DD-RSH-CAM gives alpha-carbon monoxide (-3.6% uniaxial strain along [001]) (remark: doubtful: the cells may differ in a second way, such as a distortion that only some of them made, so their differences needn't come from the stated change) a calculated band gap of 12.82 eV.

N12-SX gives Pt2ZrS2Se4 (P-3m1, no. 164) a calculated band gap of 0.28 eV.

HSE06 predicts that Cu4Sn2SeSTe4 (Cm) (on the lattice of Cu4Ge2SeSTe4) has a calculated band gap of 0.00 eV.

rev-vdW-DF2 predicts that GePtS2Te2 (P-3m1) has a calculated band gap of 0.00 eV.

HSE06 predicts that Ag7Pb3 (C2/m) (at 5 GPa) has a calculated band gap of 0.00 eV.

HSE06 predicts that CuCd2ScTe4 (I-42m) has a calculated band gap of 2.09 eV.

PBEsol predicts that ordered In0.75Al0.25P0.5Sb0.5 (P3m1, no. 156) (+1% biaxial strain in the (10-10) plane) has a calculated band gap of 0.00 eV.

HSE06 predicts that BeHgGe2P4 (Aem2) has a calculated band gap of 1.19 eV.